beta-SrCN$_{2}$ (R$\bar{3}$m, No. 166) by optB88-vdW => lowest optical phonon at the zone centre (negative if imaginary) 213.6 cm⁻¹
cubic perovskite CsMgF$_{3}$ by LAK => energy of formation -3.55 eV per atom
scheelite SrWO$_{4}$ by DFT (PBEsol) => volume 14.4 Å³ per atom
half-Heusler MnCoSb (F$\bar{4}$3m, No. 216) by DFT (PBE) => mean Fermi velocity 2.409 10⁵ m/s, largest spin moment on one atom 3.107 μB